First-principles data

compound  space group  method  result
orthorhombic In2Al2B3N7  Imm2, No. 44  r2SCAN+rVV10  hole mass (harmonic mean over directions) 0.729 m_e
tetragonal SrPbCr2O8  I-4m2, No. 119  SCAN+rVV10  volume 15.3 Å³/atom
In2O3  Pbcn  r²SCAN  longest distance from O to its first shell of neighbours 2.303 Å
monoclinic Hf5PbSe8  C2/m, No. 12  r²SCAN  density of states within about 0.4 eV of the Fermi level 0.427 states/eV per atom